Computed values

diffusion of the Si vacancy along the coincidence interface of tetragonal MoSi2(110) with TiN(001), matched at 6:12 surface cells, rotated by 1.7°, TiN strained by 2.7% and -3.8% | PBEsol (remark: the same calculation in r2SCAN missed its lab check; an idealized interface) | defect segregation energy with respect to bulk MoSi$_{2}$ (negative = bound): -1.94 eV